First-principles data

transition-state theory on r2SCAN+rVV10 predicts that the reaction AlCl3(g) + H* → AlCl2* + HCl(g) (exchange with a surface group; the molecule's Cl atom bonds to the surface group's H atom, and the rest of the molecule stays on the surface) at a surface In atom on InN (0001) face covered with adsorbed hydrogen (3/4 ML H, 1.30 nm² supercell) (remark: not checked against measurements) has a log10 r (r in s⁻¹ per free site), from the gas phase at 1 Torr and 550 °C of 0.9, a log10 r (r in s⁻¹ per free site), from the gas phase at 1 Torr and 700 °C of 1.0, a log10 of the rate constant in s⁻¹ from the adsorbed state at 400 °C of 0.3, a log10 of the rate constant in s⁻¹ from the adsorbed state at 550 °C of 2.6 and a log10 of the rate constant in s⁻¹ from the adsorbed state at 700 °C of 4.2.